{"compound": "InGaZnO4 quenched into the amorphous state at 270 K ps⁻¹", "system": "O vacancy holding one H (charge 0; as H on metal; the missing O was bonded to 2 In, 1 Ga and 1 Zn; nearest metals Ga at 1.8 Å, Zn at 1.8 Å, In at 2.3 Å, In at 3.5 Å and In at 3.6 Å)", "method": "LAK on r2SCAN geometries", "remark": "not checked against measurements; a learned potential made the glass; this form is never the stable one in HSE06", "RMS field spread σB of the whole In, Ga and H EPR hyperfine pattern about its center of gravity [mT]": 491.0, "root-mean-square width of the entire electron spin resonance spectrum arising from indium, gallium and hydrogen hyperfine interactions (neglecting the nucleus that broadens it most) [mT]": 23.5, "participation ratio (PR) of the spin density as a fraction of a roughly 170-atom cell": 0.035}
{"compound": "quartz (silica)", "space_group": "P3_221, trigonal", "system": "F_O–F_O pair, charge -1, spin 1/2, about C1 symmetry, nucleus: Si with 3 O at 1.65 to 1.68 Å and 1 Si at 2.35 Å, 2.35 Å from the atom with the most spin", "method": "DD-PBE0 on HSE06 geometries", "remark": "this charge is never the stable one; the isotropic part lacks core polarization", "Fermi-contact hyperfine coupling a for silicon-29 [MHz]": -535, "anisotropic ²⁹Si hyperfine constant b (A∥ = a + 2b) [MHz]": -25.4}
{"compound": "gas-phase dissociative electron attachment e⁻ + Mo(NtBu)(NH2)2 → Mo(NtBu)(NH2) + NH2⁻", "method": "B2GP-PLYP-D3(BJ)//ωB97X-D3(BJ)", "remark": "not checked against measurements; a ground state's spin is unsure", "Eth (thermochemical, 0 K) [eV]": 2.99}
{"compound": "β-Si3N4(0001) with 6.0 NH2 and 6.0 NH per nm²", "system": "Si atom (in Cl4Si2; bonded to Cl and Si, and to 2 N of the surface) of the adsorbed product of the step N-H* + N-Si(SiCl3)Cl2* → (N)2Si(SiCl3)Cl* + HCl (earlier: Si2Cl6 binds at N-H and loses Cl as HCl; SiCl3 = trichlorosilyl), coverage 0.67 per nm²", "method": "r2SCAN on r2SCAN+rVV10 geometries", "remark": "the product may have lower forms", "ground-state QTAIM charge of Si [e]": 2.24, "Bader charge of Si with the core hole (hole charge included) [e]": 1.71, "core-hole-induced increase in the adsorbate's Bader electron count (overestimates CT)": 0.59}